Simulation summary

Formula	System	Method	Remark	Shortest tungsten–oxygen distance, from the molecule to the surface [Å]	Shortest fluorine–hafnium distance, from the molecule to the surface [Å]	Shortest fluorine–hydrogen distance, from the molecule to the surface [Å]	Largest W-F bond stretch on adsorption [%]	net charge of the adsorbed molecule by Bader charge analysis [e]
amorphous HfO2 surface with an OH density of 6.7 nm⁻²	WF6 adsorbed, 1.19 nm² supercell	r²SCAN+rVV10	includes a rearrangement of the surface; one patch of a glass that a learned potential made	1.77	2.14	1.88	15	-0.60